PtS (space group P42/m), -1% biaxial strain in the (100) plane by PET-OMAD-S (machine-learned potential) => strain energy Es 2.234 meV atom⁻¹, mean in-plane stress (negative in compression) -2.152 GPa
Zr3GeO8 (space group I-42m, no. 121), uniaxially strained by +0.8% along [001] by PET-OMAD-S (machine-learned potential) => strain energy Es 0.595 meV atom⁻¹, σ (uniaxial, tension positive) 2.174 GPa
Ga2Al2PAs3 (space group P3m1, no. 156), uniaxially strained by +1% along [0001] by PET-OMAD-S (machine-learned potential) => strain energy Es 0.929 meV atom⁻¹, σ (uniaxial, tension positive) 1.332 GPa
Ti2ZnGa3 (space group Cmmm, no. 65), -1.5% [100] uniaxial strain, lateral dimensions fixed by MACE-MPA-0 (machine-learned potential) => strain energy Es 1.947 meV atom⁻¹, σ (uniaxial, tension positive) -2.732 GPa
CaNb2S6 (space group C2/m, no. 12), -3% [100] uniaxial strain, lateral dimensions fixed by DFT (PBEsol) => strain energy Es 5.182 meV atom⁻¹, σ (uniaxial, tension positive) -2.120 GPa
Hf3ZrNi4Ga2Sb2 (space group C2, no. 5), uniaxially strained by -1.2% along [001] by SevenNet-0 (machine-learned potential) => strain energy Es 1.129 meV atom⁻¹, σ (uniaxial, tension positive) -1.702 GPa
AgF2H (space group R-3m, no. 166), (0001)-plane biaxial strain: +2% by rSCAN => strain energy Es 0.385 meV atom⁻¹, mean in-plane stress (negative in compression) 0.349 GPa
Co2Pd3Fe (space group Pmm2, no. 25), uniaxially strained by -1% along [001] by EAM (force field) => strain energy Es 0.592 meV atom⁻¹, σ (uniaxial, tension positive) -1.464 GPa
CrPt4Ni3 (space group I4/mmm), -1.2% uniaxial strain along [001] by DFT-LDA => strain energy Es 1.274 meV atom⁻¹, σ (uniaxial, tension positive) -2.511 GPa
MgHg5SeTe5 (space group P3m1, no. 156), -2.25% [1-100] uniaxial strain, lateral dimensions fixed by LAK => strain energy Es 3.247 meV atom⁻¹, σ (uniaxial, tension positive) -1.332 GPa
Y4Rh3Pt (space group P4/mmm), +3% biaxial strain in the (110) plane by r2SCAN meta-GGA (remark: doubtful) => strain energy Es 18.68 meV atom⁻¹
Sr4Ti3O10 (space group I4/mmm), +3% shear strain between [110] and [001] by DFT (PBEsol) => strain energy Es 3.034 meV atom⁻¹, stress in shear 2.589 GPa
HfZrIr2Co2In2 (space group P-4m2, no. 115), (001)-plane biaxial strain: -2.4% by r2SCAN meta-GGA (remark: doubtful) => strain energy Es 12.99 meV atom⁻¹
MnGaGe (space group P4/nmm), -2% biaxial strain in the (001) plane by DFT (PBEsol) (remark: doubtful) => strain energy Es 10.61 meV atom⁻¹
Mg4NiPtS8 (space group C2/m, no. 12), uniaxially strained by +0.8% along [100] by DFT (PBEsol) => strain energy Es 0.255 meV atom⁻¹, σ (uniaxial, tension positive) 0.571 GPa
In3Ga4SbAs6 (space group Cm, no. 8), (001)-plane biaxial strain: +2%, cell clamped out of plane by r2SCAN meta-GGA => strain energy Es 9.055 meV atom⁻¹, mean in-plane stress (negative in compression) 2.756 GPa
Ti3MoN4 (space group R-3m, no. 166), (0001)-plane biaxial strain: +2% by MACE-MPA-0 (machine-learned potential) => strain energy Es 8.066 meV atom⁻¹, mean in-plane stress (negative in compression) 6.552 GPa
tetragonal molybdenum digermanide, uniaxially strained by -0.8% along [110] by MACE-MPA-0 (machine-learned potential) => strain energy Es 1.033 meV atom⁻¹, σ (uniaxial, tension positive) -2.671 GPa
In3GaSb4 (space group I-42m, no. 121), uniaxially strained by -1% along [110] by MS1 => strain energy Es 0.887 meV atom⁻¹, σ (uniaxial, tension positive) -0.646 GPa
ZnSnP14 (space group Pnma, no. 62), uniaxially strained by -1.5% along [010] by WC => strain energy Es 2.133 meV atom⁻¹, σ (uniaxial, tension positive) -2.383 GPa
H6InGaN2F6 (space group Cm, no. 8), (001)-plane biaxial strain: +1% by r2SCAN meta-GGA => strain energy Es 0.099 meV atom⁻¹, mean in-plane stress (negative in compression) 0.609 GPa
Sr2PtAl (space group R3m, no. 160), (0001)-plane biaxial strain: +2.4% by PET-OMat-S (machine-learned potential) => strain energy Es 12.02 meV atom⁻¹, mean in-plane stress (negative in compression) 1.763 GPa
B1 zinc oxide, uniaxially strained by -1.5% along [111] by DFT (PBEsol) => strain energy Es 1.494 meV atom⁻¹, σ (uniaxial, tension positive) -3.272 GPa
Ga5P3As2 (space group C2, no. 5), (010)-plane biaxial strain: -1% by GFN1-xTB (tight binding) => strain energy Es 1.445 meV atom⁻¹, mean in-plane stress (negative in compression) -1.022 GPa
NbCr3Al2C2 (space group P3m1, no. 156), (0001)-plane biaxial strain: -3%, cell clamped out of plane by PET-MAD-S 1.6 (machine-learned potential) => strain energy Es 27.69 meV atom⁻¹, mean in-plane stress (negative in compression) -13.32 GPa
stibnite Sb2S3 (space group Pnma), +0.75% biaxial strain in the (100) plane by MACE-MPA-0+D3(BJ) (machine-learned potential) => strain energy Es 0.666 meV atom⁻¹, mean in-plane stress (negative in compression) 0.579 GPa
beta-cesium lead bromide, -3% [100] uniaxial strain, lateral dimensions fixed by r2SCAN meta-GGA => strain energy Es 3.381 meV atom⁻¹, σ (uniaxial, tension positive) -0.842 GPa
TiMoS2Se2 (space group P3m1, no. 156), uniaxially strained by +1.5% along [11-20] by GFN1-xTB (tight binding) (remark: doubtful: it relaxed to a cell whose proportions differ from the given one's by over 8%) => strain energy Es 1.437 meV atom⁻¹, σ (uniaxial, tension positive) 1.550 GPa
LaNiAl (space group C2/m, no. 12), [010], [100] shear strain component = +3.38% by SevenNet-l3i5 (machine-learned potential) => strain energy Es 2.629 meV atom⁻¹, stress in shear 1.183 GPa
delafossite copper indium oxide (space group R-3m, no. 166), [0001], [11-20] shear strain component = +1.12% by r2SCAN+rVV10 => strain energy Es 0.093 meV atom⁻¹, stress in shear 0.197 GPa
Rb2AgBiBr6 (space group Fm-3m), -2% uniaxial strain along [111] by PET-OMat-S (machine-learned potential) => strain energy Es 0.784 meV atom⁻¹, σ (uniaxial, tension positive) -0.340 GPa
BaNiO2 (space group Cmcm), +0.8% biaxial strain in the (100) plane by MACE-MPA-0 (machine-learned potential) => strain energy Es 1.106 meV atom⁻¹, mean in-plane stress (negative in compression) 1.306 GPa